When MgSb2O4 (space group P21/c) is calculated with DFT-r2SCAN, the hole effective mass in the heaviest direction is 4.87 m₀, the splitting between the top two valence bands at the VBM is 0.25 eV, the minimum energy separation to the next conduction band for states near the CBM is 0.65 eV and the minimum VB1–VB2 splitting over states near the VBM is 0.09 eV.
We ran DFT-r2SCAN on ScGaO3 (space group C2/m) and found that its hole effective mass in the heaviest direction is 10.05 m₀, its splitting between the top two valence bands at the VBM is 0.28 eV, its minimum energy separation to the next conduction band for states near the CBM is 0.47 eV, its minimum VB1–VB2 splitting over states near the VBM is 0.22 eV, its magnitude of the exchange splitting of the conduction band edge is 0.00 eV and its depth of the highest opposite-spin valence state below the valence band maximum is 0.00 eV.
When LiLa2FeO6 (space group R-3) is calculated with DFT-r2SCAN, the hole effective mass in the heaviest direction is 4.95 m₀, the splitting between the top two valence bands at the VBM is 0.12 eV, the minimum energy separation to the next conduction band for states near the CBM is 0.17 eV and the minimum VB1–VB2 splitting over states near the VBM is 0.02 eV.
When SrCdGe2O6 (space group R3) is calculated with DFT-r2SCAN, the hole effective mass in the heaviest direction is 10.75 m₀, the splitting between the top two valence bands at the VBM is 0.30 eV, the minimum energy separation to the next conduction band for states near the CBM is 3.89 eV and the minimum VB1–VB2 splitting over states near the VBM is 0.04 eV.